tetragonal Sc<sub>5</sub>RuZn<sub>4</sub> (space group P4/mmm) by r²SCAN => ΔH<sub>f</sub> -0.47 eV per atom
triclinic CsNpSn<sub>2</sub>Br<sub>8</sub> (space group P-1) by r2SCAN+rVV10 => unsigned on-site spin magnetic moment (Np, w/ SOC) 3.61 Bohr magnetons, net spin moment with SOC 3.88 μB per formula unit
monoclinic FrGdW<sub>2</sub>O<sub>8</sub> (space group C2/c) by r2SCAN+U => volume per atom 14.2 A^3/atom
La6P2Se3S (space group C2/m) by r2SCAN+rVV10 => Bader volume averaged over La sites 22.9 Å^3, Bader volume averaged over P sites 31.7 Å^3, Bader volume averaged over Se sites 33.3 Å^3, Bader volume averaged over S sites 29.0 Å^3
orthorhombic HfRh<sub>2</sub> (space group Pnma) by r²SCAN => L* 78, a* value 0.00, CIELAB b* 4, metric chroma C*<sub>ab</sub> 4
Rb3Li2F5 (space group I4/mmm) by HSE06 => calculated band gap 8.23 eV
monoclinic Y<sub>6</sub>BiAs<sub>3</sub>Se<sub>2</sub> (space group C2/m) by r2SCAN+rVV10 => plasma frequency 3.90 eV, √⟨v_F²⟩ 7.25 ×10⁵ m/s, ρ<sub>0</sub> × λ 24.1 ×10⁻¹⁶ Ω m², ω<sub>p</sub>,min 3.68 eV, largest intraband plasma frequency 4.04 eV, ρλ product along the best axis 22.3 ×10⁻¹⁶ Ω m²
orthorhombic (H<sub>3</sub>O)BePO<sub>4</sub> (space group Pna2<sub>1</sub>) by HSE06 => calculated smallest direct gap 7.51 eV, calculated E<sub>gap</sub> with SO coupling 7.51 eV
Pd2CuGa (space group P4/mmm) by r²SCAN => plasma frequency 4.51 eV, √⟨v_F²⟩ 7.33 ×10⁵ m/s, ρ<sub>0</sub> × λ 19.4 ×10⁻¹⁶ Ω m², ω<sub>p</sub>,min 3.88 eV, largest intraband plasma frequency 5.56 eV, ρλ product along the best axis 13.6 ×10⁻¹⁶ Ω m²
monoclinic Sc<sub>6</sub>SbP<sub>3</sub>S<sub>2</sub> (space group C2/m) by r²SCAN => ħω_p (intraband, unscreened) 3.97 eV, lowest bare plasma energy over all polarisations 3.69 eV, energy of the lowest plasmon mode 17.88 eV, solar absorptance of an opaque sample 60 %, daylight transmittance of a 10 nm film 45 %, hyperbolic window width 0.00 eV
orthorhombic RbYbHfF<sub>7</sub> (space group Cmcm) by r²SCAN => plasma frequency 0.39 eV, √⟨v_F²⟩ 1.25 ×10⁵ m/s, ρ<sub>0</sub> × λ 748 ×10⁻¹⁶ Ω m², ω<sub>p</sub>,min 0.39 eV, largest intraband plasma frequency 0.41 eV, ρλ product along the best axis 721 ×10⁻¹⁶ Ω m²
triclinic Ca<sub>2</sub>Ge(PO<sub>4</sub>)<sub>2</sub>·2H<sub>2</sub>O (space group P-1) by r²SCAN => energy separation ΔE to the next valence band 1.19 eV